Computed values

Formula & Symmetry & System & Method & Remark & Result \\
\hline
Mg6CuZn & I4/mmm & (100) surface, 6.6 Å film & PBEsol & - & calculated band gap 0.00 eV \\
(110) Cs$_{2}$KNiF$_{6}$ surface & Fm-3m & film thickness 9.4 Å & PBEsol & doubtful: the cell isn't fully relaxed & largest spin moment on one atom 0.988 μB \\